Relaxed structures from a DFT study of a Si vacancy near the interface of HfSiO4 on Si(001)

They can include metastable forms and reference structures, such as a clean host or a free molecule. Learned potentials proposed many of the starting structures, and made any amorphous part.

A periodic cell (H4Hf19O88Si122, charge -1, net moment 1 μB), relaxed in r2SCAN:
233
Lattice="10.8885 0 0 0 10.8885 0 -1.2979 0.0441 32.6726" pbc="T T T"
O 9.328 1.433 0.14
O 1.301 3.93 0.067
O 3.673 6.828 0.085
Si 4.893 5.764 0.411
Si 5.678 10.229 0.395
Si 0.323 5.198 0.465
Si 8.173 2.494 0.633
Si 7.511 8.648 0.599
Si 10.424 0.345 0.704
Si 2.375 2.867 0.741
Si 2.598 7.922 0.696
Si 9.415 4.159 1.747
Si 6.562 1.212 1.759
Si 6.546 6.856 1.768
Si 3.916 9.514 1.838
Si 3.943 4.135 1.898
Si 9.27 9.556 1.884
Si 1.14 1.4 2.05
Si 1.189 6.71 2.059
Si 7.991 5.488 3.097
Si 5.299 2.675 3.158
Si 10.658 8.166 3.231
Si 2.577 10.88 3.243
Si 7.949 0.014 3.284
Si 10.687 2.834 3.303
Si 5.224 8.138 3.263
Si 2.609 5.419 3.382
Si 6.683 4.071 4.512
Si 3.93 1.37 4.603
Si 9.341 1.402 4.612
Si 9.308 6.804 4.587
Si 1.2 9.508 4.586
Si 6.611 9.507 4.625
Si 1.2 4.088 4.698
Si 3.943 6.809 4.698
Si -0.148 0.021 5.941
Si 2.572 2.704 6.01
Si 8.013 2.755 5.972
Si 5.344 5.418 5.96
Si -0.179 5.478 5.986
Si 2.559 8.179 6.006
Si 7.987 8.159 5.989
Si 5.285 10.891 5.987
Si 6.679 1.366 7.332
Si 3.966 4.079 7.334
Si 9.39 9.536 7.312
Si 1.213 1.339 7.369
Si 9.388 4.089 7.363
Si 1.203 6.813 7.356
Si 6.667 6.78 7.375
Si 3.935 9.531 7.375
Si -0.129 2.726 8.737
Si 5.327 2.718 8.69
Si 8.041 5.435 8.742
Si 2.602 5.45 8.697
Si -0.133 8.196 8.696
Si 5.304 8.152 8.743
Si 2.59 10.891 8.745
Si 8.058 10.896 8.702
Si 9.415 1.348 10.118
Si 3.993 1.375 10.072
Si 6.676 4.05 10.088
Si 1.287 4.075 10.086
Si 3.934 6.788 10.125
Si 9.42 6.826 10.059
Si 1.239 9.511 10.095
Si 6.699 9.539 10.077
Si 5.337 0.016 11.447
Si -0.07 5.484 11.396
Si 8.069 8.174 11.433
Si 2.69 2.735 11.469
Si 8.005 2.679 11.476
Si 5.31 5.387 11.46
Si 2.595 8.184 11.501
Si -0.052 10.896 11.478
Si 9.448 4.093 12.675
Si 6.674 6.79 12.741
Si 1.44 1.309 12.829
Si 9.449 9.526 12.801
Si 3.99 9.577 12.84
Si 6.63 1.336 12.92
Si 1.249 6.798 12.866
Si 4.026 4.033 12.952
Si 0 2.74 13.931
Si 8.064 5.421 14.025
Si 5.339 8.172 14.126
Si 2.669 5.471 14.234
Si -0.1 8.204 14.218
Si 8.04 10.822 14.176
Si 2.841 0.061 14.399
Si 5.329 2.641 14.47
Si 9.512 1.411 15.223
Si 1.264 4.035 15.424
Si 9.261 6.862 15.423
Si 6.815 4.104 15.533
Si 4.018 6.875 15.602
Si 6.712 9.417 15.56
Si 1.371 9.528 15.554
Si 4.145 1.448 16.317
Si 0.021 0.204 16.624
Si -0.318 5.329 16.559
Si 8.574 2.991 16.651
Si 5.79 5.835 16.707
Si 7.423 7.55 16.841
Si 2.125 2.513 17.046
Si 2.915 8.461 17.025
O 9.55 4.208 17.162
O 0.953 1.361 17.378
H 10.077 10.378 17.622
O 5.063 1.153 17.74
O 0.351 6.202 17.725
O 3.884 9.512 17.822
O 8.463 2.079 17.957
H 5.461 5.469 18.111
O 2.179 7.932 18.404
O 2.239 3.177 18.503
O 7.582 7.624 18.468
Si 5.465 1.16 19.337
Hf 0.508 7.226 19.363
O 2.575 0.533 19.65
O 7.021 0.977 19.724
O 9.754 8.634 19.767
Hf 3.114 9.544 19.763
O -0.478 0.497 19.852
Hf 8.779 1.894 19.876
Hf 1.424 2.088 20.016
O 4.928 2.531 20.02
O 9.642 5.981 19.973
O -0.316 3.303 20.147
O 1.129 9.181 20.225
O 4.091 5.127 20.281
Hf 8.13 7.417 20.332
O 5.06 10.647 20.305
O 8.155 3.751 20.366
O 1.63 6.195 20.543
Si -0.316 9.885 20.472
Si 9.56 4.485 20.674
O 3.79 7.81 20.805
Si 4.109 3.62 20.906
Si 3.182 6.282 20.997
O 2.607 3.15 21.168
O 7.343 9.181 21.197
Si 6.163 10.295 21.545
O 6.905 6.327 21.582
O 1.173 1.089 22.026
O 9.127 1.637 22.027
O -0.69 9.912 22.047
O 2.953 9.863 22.1
O 9.738 4.825 22.26
O 6.697 0.7 22.36
O 4.854 3.837 22.385
O 9.102 7.472 22.354
O 3.276 6.218 22.601
O 5.468 9.319 22.666
Si 2.473 0.366 22.767
O 3.689 1.366 22.991
Si 7.821 1.7 23.031
Hf 3.758 8.106 23.105
Hf 6.382 5.098 23.203
Si 9.456 6.118 23.201
Hf 7.124 8.046 23.168
Hf -0.362 0.416 23.298
O 7.223 3.167 23.294
O 5.521 6.983 23.738
O 1.798 8.003 23.933
O 8.032 5.994 24.014
Hf 4.488 2.735 24.122
O 1.669 0.063 24.168
O -0.185 6.192 24.204
O 8.64 0.952 24.267
O 7.608 9.141 24.671
O 5.716 1.417 24.901
Si 1.14 6.823 24.858
O -0.42 10.018 24.933
O 5.529 4.457 25.107
O 3.761 9.065 25.077
O 2.256 5.699 25.217
O 2.943 3.165 25.289
Hf 1.605 9.436 25.685
Hf 8.694 10.317 25.761
Si 2.431 4.414 26.177
O 0.814 7.693 26.184
Si 5.812 1.125 26.468
Si 4.403 9.237 26.56
O 4.91 10.743 26.806
O 7.308 0.671 26.926
O 9.715 1.16 26.928
O 0.987 4.249 26.931
O 5.558 8.18 27.005
Hf 5.631 4.434 27.121
O 5.487 2.503 27.226
O 1.066 10.571 27.224
O 3.509 4.636 27.409
O 8.883 9.197 27.39
O 3.089 9.121 27.492
O 7.554 4.688 27.683
Si 0.094 0.755 27.795
O 1.056 1.98 28.348
O 5.132 6.127 28.586
Si 5.72 7.647 28.554
Hf 8.303 1.07 28.663
Hf 0.53 4.061 28.769
O 9.494 3.191 28.856
Si 8.576 4.588 28.934
O 7.305 7.667 28.938
Si 8.395 8.88 28.887
O 3.51 0.821 28.973
O -0.989 5.597 29.026
O -0.685 0.31 29.185
Si 2.273 1.661 29.489
O 4.837 8.544 29.546
O 7.757 10.243 29.479
O 5.185 3.78 29.563
O 1.559 5.68 29.635
Hf 3.288 9.764 29.616
Hf 3.636 5.022 29.659
O 7.104 2.066 29.783
O 2.36 3.27 29.831
O -1.158 8.487 29.801
O 1.562 8.731 29.875
O 7.662 4.56 30.283
Si 6.501 3.402 30.427
Hf 0.128 6.989 30.359
O 1.57 0.599 30.515
Hf 0.155 10.063 30.686
O 3.975 5.375 31.548
O 3.86 10.252 31.527
O -0.939 6.057 31.72
H 6.661 8.287 31.91
O 6.151 3.197 31.986
O 0.426 8.388 32.032
O -0.983 10.771 32.062
H 1.767 2.204 32.312

A periodic cell (H4Hf19O88Si122, charge -2), relaxed in r2SCAN:
233
Lattice="10.8885 0 0 0 10.8885 0 -1.2979 0.0441 32.6726" pbc="T T T"
O 9.302 1.428 0.146
O 1.259 3.926 0.07
O 3.644 6.817 0.08
Si 4.873 5.762 0.412
Si 5.658 10.23 0.4
Si 0.299 5.21 0.452
Si 8.156 2.498 0.637
Si 7.481 8.645 0.605
Si 10.399 0.34 0.7
Si 2.336 2.871 0.745
Si 2.586 7.92 0.706
Si 9.385 4.171 1.743
Si 6.528 1.222 1.75
Si 6.508 6.86 1.776
Si 3.89 9.521 1.838
Si 3.903 4.141 1.896
Si 9.236 9.558 1.881
Si 1.1 1.403 2.049
Si 1.153 6.718 2.054
Si 5.252 2.677 3.148
Si 7.948 5.487 3.095
Si 10.614 8.166 3.226
Si 2.532 10.879 3.235
Si 7.906 0.017 3.276
Si 10.643 2.837 3.299
Si 5.182 8.142 3.266
Si 2.563 5.421 3.379
Si 6.626 4.076 4.503
Si 3.875 1.377 4.588
Si 9.284 1.411 4.604
Si 9.256 6.81 4.581
Si 1.145 9.516 4.576
Si 6.56 9.518 4.62
Si 1.147 4.095 4.692
Si 3.886 6.818 4.692
Si -0.21 0.025 5.928
Si 5.282 5.423 5.949
Si 5.221 0.012 5.971
Si 2.512 2.706 5.996
Si 7.945 2.758 5.962
Si 10.649 5.48 5.979
Si 2.494 8.187 5.993
Si 7.928 8.165 5.98
Si 6.6 1.376 7.322
Si 3.895 4.088 7.318
Si 9.31 4.097 7.348
Si 1.134 6.828 7.342
Si 9.323 9.546 7.3
Si 1.143 1.35 7.352
Si 6.598 6.79 7.362
Si 3.864 9.546 7.355
Si 7.977 0.015 8.682
Si -0.213 2.731 8.715
Si 5.246 2.731 8.681
Si 7.962 5.441 8.731
Si 2.53 5.465 8.675
Si -0.215 8.196 8.686
Si 5.229 8.169 8.719
Si 2.507 10.894 8.725
Si 3.895 1.387 10.048
Si 1.177 4.113 10.047
Si 9.321 1.358 10.095
Si 6.586 4.069 10.08
Si 3.863 6.807 10.097
Si 9.327 6.835 10.055
Si 1.147 9.52 10.076
Si 6.625 9.542 10.059
Si 5.258 0.031 11.405
Si 2.562 2.769 11.402
Si -0.174 5.496 11.402
Si 7.976 8.17 11.438
Si 7.92 2.696 11.458
Si 5.247 5.441 11.453
Si 2.5 8.18 11.464
Si -0.187 10.874 11.452
Si 1.27 1.354 12.729
Si 9.329 4.116 12.695
Si 6.607 6.811 12.807
Si 3.936 9.539 12.759
Si 9.324 9.521 12.829
Si 6.571 1.329 12.879
Si 3.893 4.087 12.851
Si 1.139 6.831 12.861
Si -0.183 2.701 13.936
Si 8.008 5.446 14.132
Si 2.7 0.079 14.152
Si 2.555 5.492 14.199
Si 5.286 8.233 14.158
Si 7.854 10.74 14.214
Si 5.22 2.723 14.283
Si -0.216 8.203 14.262
Si 9.303 1.374 15.245
Si 1.044 4.11 15.348
Si 1.283 9.667 15.433
Si 6.63 4.12 15.545
Si 3.896 6.916 15.546
Si 9.198 6.881 15.627
Si 6.34 9.654 15.72
Si 3.883 1.447 15.797
Si -0.082 0.261 16.611
Si 1.99 2.512 16.739
Si 8.261 2.855 16.713
Si -0.491 5.167 16.727
Si 5.673 5.928 16.706
Si 7.273 7.716 16.867
Si 2.646 8.438 16.9
O 9.292 4.048 17.15
O 4.598 1.339 17.371
O 0.837 1.464 17.383
H 10.073 10.382 17.643
O 1.433 7.739 17.704
O 8.079 1.969 18.044
O 3.573 9.179 18.016
O 0.335 5.453 18.071
H 5.316 5.538 18.097
O 2.633 2.924 18.261
O 7.53 7.712 18.505
Si 3.915 1.908 18.72
Hf 0.452 7.045 19.219
O 2.955 0.833 19.53
O -0.335 0.513 19.84
O 4.825 2.751 19.764
O 9.916 8.574 19.755
Hf 8.734 1.722 19.896
O 9.555 5.91 19.982
O 1.369 9.337 20.034
Hf 3.449 9.656 19.95
Hf 1.295 2.067 20.1
O -0.266 3.311 20.125
O 7.501 0.368 20.276
O 4.09 5.252 20.272
Hf 8.171 7.433 20.342
Si -0.117 9.841 20.396
O 5.192 10.397 20.417
O 8.16 3.607 20.454
O 1.697 6.376 20.516
Si 9.522 4.422 20.69
O 3.894 7.871 20.816
Si 4.114 3.747 20.871
O 2.581 3.247 21.002
Si 3.222 6.398 21.032
O 7.554 9.068 21.348
Si 6.509 10.409 21.364
O 6.973 6.296 21.603
O 1.279 1.11 21.945
O -0.47 9.898 21.983
O 9.226 1.664 22.114
O 3.039 9.932 22.174
O 4.916 3.864 22.308
O 9.813 4.764 22.258
O 9.207 7.422 22.376
O 6.761 0.628 22.584
O 3.348 6.302 22.621
O 5.646 9.26 22.678
Si 2.563 0.442 22.802
O 3.724 1.502 22.939
Si 7.884 1.671 23.1
Hf 3.96 8.181 23.148
Hf 6.462 5.13 23.203
Si 9.558 6.07 23.2
Hf 7.216 8.062 23.2
Hf -0.307 0.393 23.28
O 7.153 3.085 23.413
O 5.615 6.945 23.8
O 8.148 5.894 24.026
O 1.915 8.048 23.967
Hf 4.694 2.729 24.107
O 1.705 0.175 24.167
O -0.047 6.156 24.168
O 8.755 0.954 24.329
Si 1.244 6.838 24.844
O 7.711 9.103 24.752
O -0.34 9.998 24.91
O 5.653 1.279 24.992
O 5.61 4.456 25.144
O 3.855 9.167 25.105
O 2.366 5.728 25.239
O 3.109 3.197 25.252
Hf 1.66 9.443 25.661
Hf 8.781 10.311 25.779
Si 2.543 4.41 26.152
O 0.868 7.703 26.169
Si 5.851 1.083 26.555
Si 4.457 9.238 26.611
O 7.379 0.66 26.942
O 9.781 1.177 26.948
O 1.089 4.215 26.896
O 5.591 8.142 27.015
O 4.996 10.702 27.017
Hf 5.698 4.423 27.137
O 1.137 10.592 27.21
O 5.583 2.492 27.276
O 3.581 4.629 27.426
O 8.971 9.21 27.427
O 3.122 9.084 27.507
O 7.618 4.699 27.7
Si 0.16 0.756 27.804
O 1.103 1.985 28.377
O 5.196 6.121 28.622
Si 5.773 7.64 28.569
Hf 8.37 1.073 28.671
Hf 0.597 4.076 28.733
O 9.562 3.204 28.864
Si 8.637 4.593 28.948
O 7.357 7.679 28.95
Si 8.449 8.891 28.907
O 3.525 0.826 29.025
O -0.93 5.609 29.022
O -0.622 0.295 29.187
Si 2.295 1.673 29.541
O 7.811 10.253 29.5
O 5.233 3.778 29.575
O 1.611 5.696 29.614
O 4.887 8.543 29.556
Hf 3.33 9.752 29.605
Hf 3.686 5.024 29.658
O 7.173 2.071 29.798
O -1.115 8.489 29.828
O 2.396 3.287 29.854
O 1.596 8.746 29.892
O 7.719 4.561 30.298
Si 6.553 3.404 30.43
Hf 0.173 6.994 30.36
O 1.574 0.641 30.579
Hf 0.189 10.077 30.715
O 3.861 10.238 31.528
O 3.985 5.381 31.559
O -0.921 6.069 31.71
H 6.623 8.28 31.914
O 6.165 3.207 31.982
O 0.432 8.4 32.041
O -1.001 10.77 32.06
H 1.736 2.21 32.322

A periodic cell (H4Hf19O88Si122, charge -2), relaxed in r2SCAN:
233
Lattice="10.8885 0 0 0 10.8885 0 -1.2979 0.0441 32.6726" pbc="T T T"
O 1.246 3.923 0.042
O 9.286 1.413 0.129
O 3.632 6.804 0.085
Si 0.286 5.205 0.443
Si 4.864 5.759 0.427
Si 5.656 10.223 0.391
Si 8.143 2.481 0.631
Si 7.468 8.627 0.586
Si 10.387 0.33 0.684
Si 2.318 2.865 0.723
Si 2.579 7.913 0.707
Si 6.519 1.203 1.739
Si 9.375 4.157 1.724
Si 6.499 6.853 1.774
Si 3.885 9.511 1.823
Si 3.888 4.123 1.881
Si 9.224 9.541 1.855
Si 1.086 1.396 2.03
Si 1.145 6.702 2.045
Si 5.237 2.654 3.123
Si 7.935 5.466 3.071
Si 10.597 8.146 3.199
Si 2.516 10.862 3.204
Si 10.627 2.822 3.278
Si 5.167 8.13 3.253
Si 7.893 10.882 3.255
Si 2.549 5.4 3.363
Si 6.612 4.053 4.471
Si 9.241 6.788 4.549
Si 1.131 9.495 4.539
Si 3.863 1.35 4.553
Si 9.27 1.389 4.575
Si 6.544 9.502 4.598
Si 1.133 4.072 4.669
Si 3.872 6.797 4.669
Si 7.927 2.733 5.928
Si 5.267 5.394 5.913
Si 10.629 5.457 5.945
Si 7.909 8.138 5.939
Si -0.225 10.886 5.888
Si 5.198 10.877 5.945
Si 2.502 2.671 5.952
Si 2.472 8.164 5.958
Si 9.304 9.515 7.249
Si 1.135 1.315 7.301
Si 6.579 1.354 7.284
Si 3.88 4.049 7.268
Si 9.293 4.071 7.31
Si 1.112 6.801 7.302
Si 6.583 6.761 7.315
Si 3.841 9.514 7.322
Si -0.214 2.699 8.65
Si 5.228 2.708 8.645
Si 2.506 5.417 8.608
Si -0.252 8.16 8.639
Si 7.958 10.87 8.621
Si 7.943 5.42 8.687
Si 5.207 8.125 8.668
Si 2.476 10.856 8.689
Si 9.317 1.326 10.006
Si 3.87 1.355 9.993
Si 1.159 4.08 9.993
Si 6.573 4.056 10.037
Si 3.844 6.736 10.023
Si 9.303 6.799 10.025
Si 1.102 9.473 10.028
Si 6.611 9.499 9.991
Si 2.544 2.743 11.347
Si 5.245 10.875 11.316
Si 7.96 2.691 11.357
Si -0.198 5.445 11.36
Si 5.214 5.401 11.424
Si 2.447 8.072 11.359
Si 7.937 8.133 11.399
Si -0.241 10.837 11.392
Si 1.206 1.338 12.629
Si 3.88 9.444 12.578
Si 6.607 1.326 12.709
Si 9.323 4.082 12.684
Si 3.88 4.03 12.827
Si 1.123 6.746 12.824
Si 6.573 6.778 12.784
Si 9.285 9.473 12.792
Si -0.178 2.674 13.935
Si 2.62 10.853 13.909
Si 7.968 5.408 14.109
Si 5.154 8.184 14.078
Si 7.83 10.788 14.121
Si 5.301 2.648 14.157
Si 2.522 5.403 14.202
Si -0.233 8.148 14.193
Si 9.291 1.343 15.224
Si 1.277 9.612 15.319
Si 4.262 0.876 15.361
Si 1.134 3.937 15.415
Si 6.615 4.058 15.54
Si 3.824 6.877 15.549
Si 6.187 9.741 15.546
Si 9.176 6.859 15.566
Si -0.099 0.15 16.53
O 3.362 1.573 16.552
Si 8.277 2.821 16.721
Si -0.461 5.131 16.679
Si 5.623 5.893 16.673
Si 7.209 7.708 16.889
Si 2.569 8.444 16.895
Si 2.02 2.39 17.008
O 9.279 4.054 17.09
O 0.832 1.281 17.299
H 10.061 10.225 17.535
O 1.268 7.841 17.631
O 0.285 5.516 18.033
O 3.476 9.171 18.042
O 8.166 1.948 18.059
H 5.276 5.529 18.073
O 2.204 3.068 18.445
O 7.507 7.694 18.502
Hf 0.454 7.062 19.221
Si 4.82 1.259 19.353
O -0.33 0.498 19.834
O 3.037 0.822 19.769
O 9.894 8.577 19.777
Hf 8.811 1.742 19.938
O 9.602 5.927 20.039
Hf 3.317 9.67 19.996
Hf 1.501 2.223 20.124
O 1.333 9.277 20.068
O -0.237 3.311 20.226
O 7.494 0.432 20.324
O 1.891 6.409 20.306
O 5.007 2.584 20.37
O 4.273 5.225 20.38
Hf 8.176 7.421 20.372
Si -0.151 9.86 20.414
O 8.195 3.626 20.456
O 5.143 10.679 20.488
Si 9.557 4.424 20.747
O 4.038 7.919 20.78
Si 3.356 6.434 20.974
Si 4.183 3.757 21.089
O 2.618 3.388 21.207
O 7.517 9.085 21.307
Si 6.519 10.472 21.436
O 7.009 6.299 21.665
O 1.298 1.142 22.042
O -0.464 9.909 22.009
O 9.272 1.673 22.133
O 3.029 9.934 22.197
O 9.781 4.807 22.322
O 9.205 7.472 22.388
O 4.857 4.009 22.588
O 3.291 6.41 22.574
O 5.652 9.349 22.646
O 6.825 0.667 22.659
Si 2.579 0.46 22.845
O 3.759 1.498 23.035
Si 7.948 1.731 23.135
Si 9.558 6.132 23.241
Hf 7.217 8.108 23.2
Hf 3.967 8.22 23.165
Hf -0.261 0.421 23.292
Hf 6.518 5.14 23.308
O 7.286 3.181 23.408
O 5.612 7.011 23.806
O 1.942 8.084 24.022
O 8.17 6.013 24.113
O 1.756 0.159 24.229
Hf 4.6 2.781 24.239
O -0.029 6.217 24.182
O 8.817 1.03 24.373
O 7.722 9.181 24.73
Si 1.257 6.875 24.881
O 5.709 1.376 25.027
O -0.314 10.028 24.952
O 3.897 9.193 25.115
O 5.632 4.483 25.235
O 2.369 5.747 25.267
O 3.027 3.201 25.377
Hf 1.681 9.473 25.703
Hf 8.801 10.364 25.784
Si 2.504 4.464 26.23
O 0.884 7.725 26.214
Si 5.876 1.128 26.584
Si 4.496 9.263 26.615
O 7.405 0.719 26.973
O 9.805 1.212 26.979
O 1.049 4.3 26.967
O 5.617 8.16 27.035
O 5.037 10.725 27.015
Hf 5.699 4.446 27.22
O 5.554 2.513 27.33
O 1.159 10.602 27.279
O 8.962 9.253 27.436
O 3.56 4.68 27.486
O 3.157 9.114 27.513
Si 0.179 0.785 27.833
O 7.623 4.707 27.757
O 1.123 2.021 28.395
Si 5.787 7.673 28.594
Hf 8.387 1.104 28.7
O 5.202 6.158 28.668
Hf 0.592 4.092 28.8
O 9.563 3.216 28.93
Si 8.456 8.926 28.917
O 3.552 0.859 29.028
Si 8.638 4.606 29.005
O 7.371 7.708 28.977
O -0.935 5.623 29.067
O -0.608 0.332 29.218
O 7.826 10.283 29.528
Si 2.32 1.699 29.551
O 5.234 3.814 29.588
O 4.902 8.588 29.571
Hf 3.334 9.781 29.595
Hf 3.679 5.059 29.686
O 1.61 5.715 29.668
O 7.164 2.094 29.811
O -1.1 8.518 29.826
O 2.409 3.307 29.893
O 1.61 8.757 29.903
O 7.715 4.574 30.352
Hf 0.165 7.015 30.377
Si 6.542 3.419 30.451
O 1.603 0.648 30.575
Hf 0.211 10.091 30.713
O 3.862 10.257 31.525
O 4.004 5.388 31.585
O -0.944 6.09 31.722
H 6.604 8.253 31.898
O 6.132 3.199 31.994
O 0.428 8.406 32.048
O -0.992 10.771 32.057
H 1.718 2.198 32.306

A periodic cell (H4Hf19O88Si122), relaxed in HSE06:
233
Lattice="10.8885 0 0 0 10.8885 0 -1.2979 0.0441 32.6726" pbc="T T T"
O 9.272 1.409 0.147
O 1.235 3.916 0.078
O 3.623 6.797 0.09
Si 0.276 5.194 0.471
Si 4.845 5.75 0.461
Si 5.652 10.226 0.462
Si 8.13 2.477 0.637
Si 7.454 8.632 0.635
Si 10.365 0.329 0.719
Si 2.572 7.899 0.731
Si 2.306 2.861 0.757
Si 9.36 4.153 1.737
Si 6.517 1.21 1.771
Si 6.485 6.847 1.798
Si 3.874 4.12 1.914
Si 3.872 9.499 1.858
Si 9.211 9.544 1.896
Si 1.073 1.389 2.056
Si 1.134 6.697 2.066
Si 5.232 2.657 3.15
Si 7.927 5.464 3.088
Si 10.592 8.146 3.222
Si 2.506 10.857 3.23
Si 10.614 2.822 3.294
Si 5.158 8.122 3.279
Si 7.887 10.889 3.286
Si 2.54 5.401 3.388
Si 6.61 4.053 4.49
Si 3.858 1.347 4.57
Si 9.268 1.392 4.599
Si 9.235 6.785 4.562
Si 1.125 9.489 4.561
Si 6.537 9.5 4.616
Si 1.124 4.069 4.685
Si 3.866 6.793 4.693
Si 7.926 2.738 5.946
Si 5.267 5.393 5.927
Si 7.907 8.138 5.949
Si -0.225 10.886 5.902
Si 2.5 2.671 5.963
Si 10.623 5.458 5.955
Si 2.469 8.163 5.977
Si 5.195 10.877 5.959
Si 1.14 1.311 7.31
Si 6.579 1.355 7.294
Si 3.881 4.048 7.277
Si 9.296 4.075 7.322
Si 1.108 6.798 7.312
Si 6.584 6.762 7.322
Si 3.84 9.516 7.332
Si 9.304 9.514 7.258
Si -0.207 2.697 8.649
Si 2.504 5.413 8.611
Si -0.245 8.165 8.644
Si 7.961 10.872 8.625
Si 5.232 2.71 8.652
Si 7.947 5.426 8.691
Si 5.208 8.127 8.667
Si 2.485 10.861 8.7
Si 9.329 1.326 10.001
Si 3.88 1.359 10.005
Si 1.173 4.061 9.997
Si 6.582 4.058 10.036
Si 3.839 6.742 10.013
Si 9.314 6.804 10.022
Si 1.111 9.479 10.033
Si 6.606 9.505 9.985
Si 7.976 2.69 11.345
Si -0.186 5.433 11.337
Si 5.257 10.884 11.325
Si 2.558 2.734 11.371
Si 5.205 5.403 11.399
Si 2.458 8.082 11.36
Si 7.945 8.151 11.376
Si -0.221 10.854 11.392
Si 3.881 9.466 12.587
Si 1.225 1.329 12.669
Si 6.634 1.333 12.709
Si 9.348 4.071 12.666
Si 6.568 6.787 12.723
Si 3.906 4.032 12.831
Si 1.138 6.722 12.793
Si 9.288 9.5 12.765
Si -0.149 2.694 13.956
Si 7.941 5.397 14.018
Si 5.198 8.206 14.036
Si 2.619 10.828 13.977
Si -0.267 8.103 14.104
Si 7.88 10.825 14.13
Si 5.33 2.643 14.159
Si 2.537 5.401 14.196
Si 9.328 1.388 15.275
Si 1.204 9.51 15.287
Si 4.307 0.876 15.389
Si 9.109 6.854 15.441
Si 1.167 3.945 15.454
Si 6.661 4.082 15.516
Si 3.888 6.881 15.488
Si 6.23 9.758 15.508
Si -0.066 0.119 16.515
O 3.535 1.655 16.644
Si -0.47 5.246 16.577
Si 5.665 5.913 16.638
Si 8.35 2.93 16.75
Si 7.225 7.733 16.832
Si 2.749 8.544 16.759
Si 2.098 2.347 17.015
O 9.395 4.124 17.193
O 1 1.141 17.264
O 3.694 9.656 17.557
H 10.106 10.245 17.573
O 0.262 6.069 17.756
H 5.306 5.55 18.034
O 8.121 2.079 18.1
O 1.965 8.112 18.154
O 2.152 2.977 18.5
O 7.554 7.701 18.456
Hf 0.515 7.237 19.259
Hf 3.161 9.537 19.476
O 9.873 8.657 19.79
O -0.355 0.605 19.87
O 2.985 0.752 20.023
Hf 8.742 1.822 19.956
O 9.662 5.969 20.011
O 4.019 7.887 20.044
Hf 1.358 2.235 20.138
O 1.262 9.391 20.142
O -0.293 3.358 20.188
O 7.537 0.402 20.347
O 4.207 5.217 20.255
Hf 8.183 7.414 20.308
O 1.816 6.391 20.39
O 4.923 2.59 20.478
O 8.166 3.714 20.505
Si -0.227 9.957 20.462
O 5.172 10.705 20.604
Si 9.547 4.493 20.744
Si 3.391 6.558 20.727
Si 4.316 1.157 20.876
Si 4.076 3.861 21.098
O 2.55 3.373 21.22
O 7.558 9.05 21.305
Si 6.619 10.424 21.465
O 7.007 6.308 21.639
O -0.569 10.007 22.043
O 1.296 1.099 22.064
O 9.238 1.761 22.171
O 3.052 9.783 22.208
O 9.842 4.819 22.31
O 3.562 6.708 22.303
O 9.235 7.456 22.369
O 3.886 1.311 22.524
O 4.752 4.086 22.589
O 5.71 9.302 22.646
O 6.84 0.637 22.677
Si 2.56 0.306 22.78
Si 7.925 1.738 23.172
Si 9.599 6.131 23.232
Hf 7.308 8.077 23.214
Hf -0.27 0.49 23.344
Hf 6.493 5.196 23.266
Hf 4.047 8.307 23.324
O 7.105 3.112 23.445
O 5.7 6.995 23.889
O 8.187 5.98 24.062
O 2.021 8.054 24.091
O 1.904 0.196 24.247
O -0.017 6.247 24.195
Hf 4.696 2.849 24.274
O 8.813 1.056 24.395
O 7.817 9.189 24.691
Si 1.269 6.875 24.926
O 5.489 1.235 25.023
O -0.254 10.111 24.952
O 5.59 4.407 25.222
O 3.942 9.234 25.209
O 3.037 3.198 25.271
O 2.362 5.718 25.256
Hf 1.725 9.473 25.773
Hf 8.841 10.357 25.825
Si 2.503 4.42 26.206
O 0.881 7.736 26.237
Si 5.84 1.07 26.579
Si 4.495 9.25 26.73
O 7.398 0.717 26.898
O 1.057 4.233 26.934
O 9.793 1.179 26.996
O 5.591 8.116 27.084
O 5.074 10.684 27.151
O 5.555 2.487 27.263
Hf 5.681 4.419 27.291
O 1.13 10.604 27.29
O 8.943 9.21 27.434
O 3.558 4.625 27.452
O 3.116 9.117 27.545
O 7.605 4.699 27.762
Si 0.158 0.773 27.878
O 1.099 2.005 28.425
Si 5.763 7.64 28.649
Hf 8.355 1.083 28.689
O 5.162 6.13 28.693
Hf 0.577 4.083 28.783
O 9.55 3.201 28.903
Si 8.439 8.894 28.927
Si 8.632 4.587 29.006
O 7.35 7.683 29.003
O 3.522 0.848 29.072
O -0.94 5.597 29.064
O -0.645 0.32 29.24
O 5.239 3.804 29.544
O 7.793 10.261 29.488
Si 2.29 1.683 29.59
O 4.868 8.561 29.598
Hf 3.643 5.033 29.737
O 1.598 5.7 29.65
Hf 3.323 9.789 29.707
O 7.139 2.081 29.778
O -1.117 8.501 29.837
O 2.385 3.295 29.901
O 1.598 8.763 29.944
O 7.707 4.546 30.344
Si 6.532 3.399 30.446
Hf 0.155 7.003 30.412
O 1.574 0.63 30.601
Hf 0.173 10.075 30.758
O 3.974 5.351 31.61
O 3.86 10.261 31.586
O -0.94 6.064 31.734
H 6.586 8.278 31.94
O 6.12 3.171 31.977
O 0.411 8.389 32.067
O -1.026 10.753 32.088
H 1.706 2.205 32.332
